DFT results

Task: estimate the r2SCAN result for barium iron tantalum oxide (Ba$_{3}$FeTa$_{2}$O$_{9}$) (space group P-3m1, #164) (+1.5% biaxial strain parallel to (0001)) (remark: doubtful: the cells may be in different spin or electronic states, so their differences needn't come from the stated change).
Answer: shortest bond length from Ta to its first coordination sphere 1.933 Å

Q: What does r2SCAN give for TaWMo$_{3}$ intermetallic (space group Cm, #8)?
A: The shortest bond length from Ta to its first coordination sphere is 2.767 Å and the distance from tantalum to the furthest atom in its first coordination sphere is 2.780 Å.

Q: What does r²SCAN+D3(BJ) give for Hf$_{3}$TaS$_{2}$Te$_{5}$Se (space group Pm, #6)?
A: The shortest bond length from Ta to its first coordination sphere is 2.594 Å and the distance from tantalum to the furthest atom in its first coordination sphere is 2.832 Å.

Q: What does r²SCAN+D3(BJ) give for TaPt$_{2}$Se$_{3}$Te$_{3}$ (space group Cm, #8)?
A: The shortest bond length from Ta to its first coordination sphere is 2.454 Å and the distance from tantalum to the furthest atom in its first coordination sphere is 2.836 Å.

Q: What does r2SCAN give for Zr$_{5}$TaRu$_{8}$Ga$_{2}$ intermetallic (space group P2/m, #10)?
A: The shortest bond length from Ta to its first coordination sphere is 2.678 Å and the distance from tantalum to the furthest atom in its first coordination sphere is 2.728 Å.

Q: What does HSE06 give for monoclinic Ba$_{2}$BiTaO$_{6}$?
A: The shortest bond length from Ta to its first coordination sphere is 1.994 Å and the distance from tantalum to the furthest atom in its first coordination sphere is 1.994 Å.

Q: What does r2SCAN give for Ta$_{5}$Ru intermetallic (space group C2/m, #12)?
A: The shortest bond length from Ta to its first coordination sphere is 2.775 Å and the distance from tantalum to the furthest atom in its first coordination sphere is 3.314 Å.

Task: estimate the HSE06 result for tantalum oxide (Ta$_{2}$O$_{5}$) (space group C2/m, #12).
Answer: shortest bond length from Ta to its first coordination sphere 1.847 Å and distance from tantalum to the furthest atom in its first coordination sphere 2.071 Å

Q: What does r2SCAN give for MoTa$_{2}$Nb$_{4}$ intermetallic (space group C2/m, #12)?
A: The shortest bond length from Ta to its first coordination sphere is 2.761 Å and the distance from tantalum to the furthest atom in its first coordination sphere is 3.356 Å.